formula	symmetry	system	theory	result
(001) VAl12 surface	Im-3	7.5 Å thin film	HSE06	spin polarisation near the Fermi level -10.87 %; max. atomic spin moment m_s 1.986 μ_B
inverse spinel LiAl5O8	-	Al_Li[0], 56-atom simulation cell	r2SCAN	mean outward relaxation of the nearest neighbours around the defect -0.134 Å; displacement d_max of the most displaced host atom 0.135 Å
(100) Ru2CuAl6 surface	C2/m	16.7 Å thin film	BLYP	D(E) averaged from about 0.2 eV below to about 0.2 eV above E_F 0.316 states/eV per atom
PdSnSe2	R-3m	-	PBEsol	c13 71.24 GPa; c33 100.9 GPa; c44 50.09 GPa; ν (Hill average) 0.339; longitudinal sound velocity v_l (polycrystalline) 4.042 km s⁻¹; polycrystalline shear wave velocity 1.996 km s⁻¹